compound & system & method & remark & result \\
\hline
amorphous In-Ga-Zn oxide (In:Ga:Zn = 3:1:1) & In atom (neighbours O at 2.05, 2.12, 2.13, 2.15 and 2.35 Å; nearest metal In at 3.10 Å; 2.44 Å from the defect) at interstitial H (charge +1; as a hydroxyl; nearest metals In at 2.4 Å, In at 2.8 Å, Zn at 2.8 Å, In at 2.8 Å and In at 2.9 Å) & LAK ΔSCF on r2SCAN geometries & not checked against measurements; a learned potential made the glass; without the cell's charged background, about 0.2 eV higher per unit of positive charge & indium 3d core-level binding energy minus its mean value in the film without defects 0.29 eV \\
amorphous indium-gallium oxide (3:1 In:Ga) & In atom (neighbours O at 2.05, 2.14, 2.15, 2.19 and 2.19 Å; nearest metal Ga at 3.11 Å), defect-free, melt-quenched sample 3 & HSE06 ΔSCF on r2SCAN geometries & not checked against measurements; a learned potential made the glass & indium 3d core-level binding energy minus its mean value in the film without defects 0.37 eV \\
non-crystalline In–Ga–Zn oxide with [In]:[Ga]:[Zn] = 5:1:3 & metal atom (of those within 4 Å) whose 1s level changes most at an O vacancy (charge +2) & HSE06 ΔSCF on r2SCAN geometries & not checked against measurements; a learned potential made the glass; without the cell's charged background, about 0.2 eV higher per unit of positive charge; some sites aren't minima in HSE06; some sites include a lasting rearrangement of the glass & mean In 3d core-level binding-energy shift over 10 In sites (relative to the In mean in the defect-free film) 0.42 eV; In 3d binding energy minus its mean value in the defect-free film (minimum over 10 In sites) 0.15 eV; In 3d core-level binding energy shift relative to the In average in the defect-free film (maximum over 10 sites where the atom is In) 1.15 eV \\
amorphous indium-gallium oxide (1:1 In:Ga) & In atom (neighbours O at 2.00, 2.05, 2.07 and 2.11 Å; nearest metal In at 3.16 Å; 2.55 Å from the defect) at interstitial H (charge +1; as a hydroxyl; nearest metals In at 2.6 Å, In at 2.7 Å, Ga at 2.8 Å, In at 2.8 Å and Ga at 2.9 Å) & HSE06 ΔSCF on r2SCAN geometries & not checked against measurements; a learned potential made the glass; without the cell's charged background, about 0.2 eV higher per unit of positive charge & indium 3d core-level binding energy minus its mean value in the film without defects 0.23 eV \\
non-crystalline In–Ga–Zn oxide with [In]:[Ga]:[Zn] = 2:1:1 & In atom (neighbours O at 2.10, 2.12, 2.12, 2.23, 2.42 and 2.52 Å; nearest metal Zn at 3.27 Å; 3.18 Å from the defect) at interstitial H (charge +1; as a hydroxyl; nearest metals Zn at 2.5 Å, In at 2.7 Å, In at 2.8 Å, In at 3.2 Å and In at 3.2 Å) & HSE06 ΔSCF on r2SCAN geometries & not checked against measurements; a learned potential made the glass; without the cell's charged background, about 0.2 eV higher per unit of positive charge & indium 3d core-level binding energy minus its mean value in the film without defects -0.01 eV \\
amorphous InGaZnO4 of low density (5.53 g/cm³) & nearest metal to an H on metal at interstitial H (charge -1) & r2SCAN ΔSCF & not checked against measurements; a learned potential made the glass; without the cell's charged background, about 0.2 eV higher per unit of positive charge; some sites include a lasting rearrangement of the glass; most sites probably have a lower form & mean In 3d core-level binding-energy shift over 9 In sites (relative to the In mean in the defect-free film) -0.22 eV; In 3d binding energy minus its mean value in the defect-free film (minimum over 9 In sites) -0.68 eV; In 3d core-level binding energy shift relative to the In average in the defect-free film (maximum over 9 sites where the atom is In) 0.03 eV; site-averaged indium 3d core-electron binding energy shift (ΔCEBE) for the 5 sites bonded to 4 oxygen and 1 hydrogen atoms, relative to the indium mean in the defect-free film -0.20 eV; site-averaged indium 3d core-electron binding energy shift (ΔCEBE) for the 4 sites bonded to 5 oxygen and 1 hydrogen atoms, relative to the indium mean in the defect-free film -0.24 eV; mean Zn 2p core-level binding-energy shift over 15 Zn sites (relative to the Zn mean in the defect-free film) -0.06 eV \\
amorphous In-Ga-Zn oxide (In:Ga:Zn = 4:2:3) & In atom (neighbours O at 2.09, 2.14, 2.16, 2.16, 2.29 and 2.33 Å; nearest metal Zn at 2.99 Å), defect-free, quenched sample 3 & r2SCAN ΔSCF & not checked against measurements; a learned potential made the glass & indium 3d core-level binding energy minus its mean value in the film without defects -0.41 eV \\
non-crystalline In–Ga–Zn oxide with [In]:[Ga]:[Zn] = 2:1:2 & In atom (neighbours O at 2.05, 2.19, 2.21, 2.31 and 2.49 Å; H at 1.84 Å; nearest metal In at 2.94 Å; 1.84 Å from the defect) at an O vacancy holding one H (charge -1; as H on metal; the missing O was bonded to 2 In and 2 Zn; nearest metals In at 2.2 Å, In at 2.2 Å, Zn at 2.5 Å, Zn at 2.9 Å and Zn at 3.0 Å) & LAK ΔSCF on r2SCAN geometries & not checked against measurements; a learned potential made the glass; it may ionize in a larger cell; metals trap two of the electrons, and in HSE06 such forms are almost never as stable as charge +1; includes a lasting rearrangement of the glass; without the cell's charged background, about 0.2 eV higher per unit of positive charge & indium 3d core-level binding energy minus its mean value in the film without defects -0.22 eV \\
non-crystalline In–Ga–Zn oxide with [In]:[Ga]:[Zn] = 1:2:1 & In atom (with a share of the trapped electrons; neighbours O at 2.12, 2.14, 2.22, 2.31 and 2.52 Å; nearest metal Ga at 2.60 Å; 4.31 Å from the defect) at interstitial H (charge -1; as a hydroxyl; nearest metals Ga at 2.4 Å, In at 2.5 Å, Ga at 2.8 Å, Ga at 2.9 Å and In at 3.0 Å) & r2SCAN ΔSCF & not checked against measurements; a learned potential made the glass; it may ionize in a larger cell; metals trap two of the electrons, and in HSE06 such forms are almost never as stable as charge +1; includes a lasting rearrangement of the glass; without the cell's charged background, about 0.2 eV higher per unit of positive charge & indium 3d core-level binding energy minus its mean value in the film without defects -0.89 eV \\
non-crystalline In–Ga–Zn oxide with [In]:[Ga]:[Zn] = 2:3:1 & In atom (with a share of the trapped electrons; neighbours O at 2.13, 2.21, 2.22 and 2.42 Å; nearest metal Ga at 2.69 Å; 2.03 Å from the defect) at an O vacancy (charge 0; the missing O was bonded to 1 In, 1 Ga and 1 Zn; nearest metals Ga at 1.4 Å, Zn at 2.0 Å, In at 2.0 Å, In at 3.3 Å and Zn at 3.4 Å) & LAK ΔSCF on r2SCAN geometries & not checked against measurements; a learned potential made the glass & indium 3d core-level binding energy minus its mean value in the film without defects -0.30 eV \\
non-crystalline In–Ga–Zn oxide with [In]:[Ga]:[Zn] = 2:1:3 & In atom (with a share of the trapped electrons; neighbours O at 2.19, 2.31, 2.38 and 2.46 Å; nearest metal Zn at 3.14 Å; 3.68 Å from the defect) at interstitial H (charge -1; as a hydroxyl; nearest metals In at 2.5 Å, Zn at 2.7 Å, In at 2.8 Å, In at 2.8 Å and In at 3.1 Å) & HSE06 ΔSCF on r2SCAN geometries & not checked against measurements; a learned potential made the glass; it may ionize in a larger cell; metals trap two of the electrons, and in HSE06 such forms are almost never as stable as charge +1; includes a lasting rearrangement of the glass; without the cell's charged background, about 0.2 eV higher per unit of positive charge & indium 3d core-level binding energy minus its mean value in the film without defects -0.76 eV \\
InP & $\mathrm{P_{i}}$, charge -1, atom: In with 4 P at 2.46 to 2.59 Å, 2.5 Å from the defect & HSE06 ΔSCF on r2SCAN geometries & such values missed their lab check, which had only other elements; one k-point can split like atoms by about 0.3 eV & In 3d core-level shift (CLS) referenced to the ideal bulk crystal -0.60 eV \\